Calculated properties

TASK predicts that H_i point defect near the interface of a-HfO2 on a-SiO2 (4.0 Å from interface 1 in a-HfO2, bonded to 1 O for q = +2 and to 3 Hf for q = -1) (remark: one site in one model; its depth differs with its charge; the same calculation in HSE06 missed its lab check) has a (+1/-1) charge transition level above the VBM of amorphous HfO2 of 3.41 eV.